Compound  Space group  Method  Absorption of a small sphere in water (400 to 700 nm) [μm²/μm³]  Absorption of a small sphere in water (700 to 1350 nm) [μm²/μm³]
Ca$_2$YPt$_2$  P4/mbm  r2SCAN  21  5.9